{"compound": "α-cristobalite SiO2(101) with 4.9 Si-H per nm²", "system": "etch step (*O)3SiH + HF(g) + HF(g) → (*O)2SiHF + *OH + HF(g) (HF breaking the Si-O back bond, with a second HF as the proton's relay), 1.63 nm² supercell", "method": "transition-state theory on r²SCAN+rVV10", "remark": "this method missed its lab check on barriers", "common logarithm of the rate coefficient in s⁻¹ for crossing the barrier from the adsorbed state at 25 °C": -1.8, "common logarithm of the rate coefficient in s⁻¹ for crossing the barrier from the adsorbed state at 250 °C": 3.7, "common logarithm of the rate coefficient in s⁻¹ for crossing the barrier from the adsorbed state at 600 °C": 6.5}